First-principles data

Within RPBE on rescaled r²SCAN geometries, an extra H atom in amorphous TaN (in one cell, at the highest saddle of the easiest endless path, with nearby atoms Ta 1.73, Ta 1.80, N 1.88 Å away, without zero-point energy) (remark: not checked against measurements; for H in metallic glasses such barriers are mostly above the measured ones; a learned potential made the glass) is found to have an activation energy for permeation per atom relative to H₂ gas of 0.95 eV and an activation barrier for diffusion of 1.06 eV.

Within RPBE on rescaled r²SCAN geometries, one additional H atom incorporated in an amorphous Ti₃₅Al₁₅N₅₀ matrix (averaged over supercells, no ZPE correction) (remark: not checked against measurements; one hop may have a higher saddle; for H in metallic glasses such barriers are mostly above the measured ones; a learned potential made the glass) is found to have an activation energy for permeation per atom relative to H₂ gas of 1.42 eV and an activation barrier for diffusion of 1.82 eV.

Within r2SCAN, one additional O atom incorporated in an amorphous TiN matrix (averaged over supercells, no ZPE correction) (remark: not checked against measurements; leaves out a cell with no converged saddle; for H in metallic glasses such barriers are mostly above the measured ones; a learned potential made the glass) is found to have an E_a,perm (per atom, vs. triplet O₂ gas) of -1.64 eV.

Within r2SCAN, one additional H atom incorporated in an amorphous Mo₂C matrix (one structural model, bottleneck (highest saddle) of the easiest percolating pathway, distances to Mo: 1.74, 1.77, 1.77 Å, zero-point energy neglected) (remark: not checked against measurements; for H in metallic glasses such barriers are mostly above the measured ones; a learned potential made the glass) is found to have an activation energy for permeation per atom relative to H₂ gas of 0.65 eV and an activation barrier for diffusion of 0.82 eV.

one additional F atom incorporated in an amorphous WN matrix (averaged over supercells, no ZPE correction) was studied in RPBE on rescaled r²SCAN geometries (remark: not checked against measurements; a cell of the glass isn't fully settled; for H in metallic glasses such barriers are mostly above the measured ones; a learned potential made the glass), where its activation energy for permeation per atom relative to F₂ gas equals 0.46 eV and its activation barrier for diffusion equals 2.57 eV.

one additional O atom incorporated in an amorphous Ta₄N₅ matrix (in one cell, at the highest saddle of the easiest endless path, with nearby atoms Ta 1.96, Ta 2.05, Ta 2.11, N 2.15 Å away, without zero-point energy) was studied in PBEsol on rescaled r²SCAN geometries (remark: not checked against measurements; for H in metallic glasses such barriers are mostly above the measured ones; a learned potential made the glass), where its E_a,perm (per atom, vs. triplet O₂ gas) equals -1.27 eV.

Within RPBE on rescaled r²SCAN geometries, one additional H atom incorporated in an amorphous Ta₃₆Si₁₄N₅₀ matrix (averaged over supercells, no ZPE correction) (remark: not checked against measurements; a cell of the glass isn't fully settled; for H in metallic glasses such barriers are mostly above the measured ones; a learned potential made the glass) is found to have an activation energy for permeation per atom relative to H₂ gas of 1.27 eV and an activation barrier for diffusion of 1.55 eV.

Within r2SCAN, one additional F atom incorporated in an amorphous TiN matrix (in one cell, at the highest saddle of the easiest endless path, with nearby atoms Ti 2.03, Ti 2.03, Ti 2.09, N 2.23 Å away, without zero-point energy) (remark: not checked against measurements; for H in metallic glasses such barriers are mostly above the measured ones; a learned potential made the glass) is found to have an activation energy for permeation per atom relative to F₂ gas of -1.94 eV and an activation barrier for diffusion of 2.33 eV.